Ca6Ag5Ge [#65] by r²SCAN -> colour CIELAB (L*) 84, colour CIELAB (a*) 1, colour CIELAB (b*) 15, colour CIELAB (C*) 15